We ran r2SCAN+rVV10 on K2BaCdP2 (space group Pmc21) and found that its m_e*[100] is 0.14 mₑ, its conduction-band effective mass along c is 0.24 mₑ and its m_e*[010] is 0.26 mₑ. When rhombohedral ScNi₃ (space group R3̄m, No. 166) is calculated with r2SCAN meta-GGA, the mean atoms-in-molecules (AIM) basin volume for Sc is 10.6 Å3 and the mean atoms-in-molecules (AIM) basin volume for Ni is 13.6 Å3. We ran r2SCAN+rVV10 on monoclinic Cs₂LaBiS₄ (space group P2/m, No. 10) and found that its m_e*[010] is 0.20 mₑ, its electron effective mass at 16° from [101] is 0.71 mₑ and its electron effective mass at 8° from [101̄] is 1.7 mₑ. We ran r2SCAN+rVV10 on triclinic C₁₅H₁₇N₃O₃ (space group P1̄, No. 2) and found that its NN H–N separation is 1.03 Å, its NN C–H separation is 1.08 Å, its NN C–O separation is 1.23 Å, its NN C–N separation is 1.33 Å and its d_NN(C–C) is 1.39 Å. We ran r2SCAN meta-GGA on orthorhombic SrZnOSe (space group Pnma, No. 62) and found that its strontium electric field gradient (V_zz) is 7.00 ×10²¹ V/m², its EFG asymmetry parameter η at the Sr site is 0.91, its magnitude of e²qQ/h at the Sr site is 51.6 MHz, its highest ν_NQR(Sr) is 7.99 MHz, its zinc electric field gradient (V_zz) is -6.98 ×10²¹ V/m² and its EFG asymmetry parameter η at the Zn site is 0.32. We ran r2SCAN meta-GGA on tetragonal Ni₅GaAl₂ (space group I4/mmm, No. 139) and found that its bare conduction-electron plasma energy E_p is 5.01 eV, its lowest unscreened intraband plasma energy over electric-field directions is 4.43 eV, its lowest bulk plasmon energy is 17.11 eV, its negative of the ratio of the real to the imaginary part of the permittivity at 633 nm is 0.29, its total solar absorptance of an opaque surface is 40 % and its luminous transmittance of a 10 nm thick film is 33 %. We ran r2SCAN meta-GGA on rhombohedral strontium zincate (space group R3̄m, No. 166) and found that its mean atoms-in-molecules (AIM) basin volume for Sr is 17.3 Å3, its mean atoms-in-molecules (AIM) basin volume for Zn is 20.4 Å3 and its mean atoms-in-molecules (AIM) basin volume for O is 18.7 Å3. When orthorhombic LaPrI₆ (space group Amm2, No. 38) is calculated with r2SCAN+rVV10 shifted to the HSE06 gap, the index of refraction for a-polarized light (589 nm) is 2.46, the b-axis refractive index at 589 nm is 2.47 and the refractive index n_c at 589 nm is 2.33.